Computed values

orthorhombic Ba2Cu2O5 in Pna2_1, orthorhombic
functional: r²SCAN shifted to the HSE06 gap
refractive index at long wavelengths: 2.17
electronic permittivity: 4.71
refractive index at 589 nm: 2.38
birefringence at long wavelengths: 0.415
birefringence at 589 nm: 0.612
onset of direct absorption at 1 per μm: 2.71 eV

monoclinic Na2Pb3PaSe6 in C2/m, monoclinic
functional: r²SCAN+rVV10 shifted to the HSE06 gap
refractive index at long wavelengths: 2.66
electronic permittivity: 7.05
refractive index at 589 nm: 2.83
birefringence at long wavelengths: 0.109
birefringence at 589 nm: 0.139
onset of direct absorption at 1 per μm: 3.43 eV

LaZn3As3 in Pnma
functional: r²SCAN shifted to the HSE06 gap
refractive index at long wavelengths: 3.88
electronic permittivity: 15.0
refractive index at 589 nm: 4.68
birefringence at long wavelengths: 0.171
birefringence at 589 nm: 0.398
onset of direct absorption at 1 per μm: 0.97 eV

monoclinic C2H8NBr in P2_1/m, monoclinic
functional: r²SCAN+rVV10 shifted to the HSE06 gap
refractive index at long wavelengths: 1.65
electronic permittivity: 2.73
refractive index at 589 nm: 1.67
birefringence at long wavelengths: 0.053
birefringence at 589 nm: 0.057
Abbe number: 47